Within r2SCAN, CaPdPt in Imma is found to have a ρλ product along the least favorable axis of 16.1 ×10⁻¹⁶ Ω m².
Within r2SCAN, ZnGa12Al6 in R-3 is found to have a ρλ product along the least favorable axis of 12.4 ×10⁻¹⁶ Ω m².